DFT results

GGA-PBEsol gives a sheet of Nb2SnMoS8 (+1.6% uniaxial strain along a shortest lattice vector) a work function of 6.0 eV.

GGA-PBE predicts that a freestanding sheet of Hf<sub>2</sub>TiSe<sub>3</sub>Te<sub>3</sub> (under an in-plane biaxial strain of +0.5%) has a work function of 4.9 eV.

r²SCAN gives a freestanding sheet of ordered PtS<sub>0.5</sub>Te<sub>0.5</sub> (-0.5% uniaxial strain along the shortest lattice vector) (remark: doubtful) a work function of 4.7 eV.

r²SCAN predicts that a freestanding sheet of Hg<sub>2</sub>Ga<sub>2</sub>SSe<sub>3</sub> (remark: doubtful) has a work function of 6.2 eV.

WC gives a sheet of ReWTe3S a work function of 4.6 eV.

TPSS gives a sheet of ZnIn2S4 (+1.5% uniaxial strain along a shortest lattice vector) (remark: doubtful) a work function of 6.5 eV.

GGA-PBEsol predicts that a freestanding sheet of Ga<sub>2</sub>SeTe<sub>2</sub> has a work function of 5.1 eV.

GGA-PBE gives a freestanding sheet of FeCoSeTe (remark: doubtful) a work function of 3.8 eV.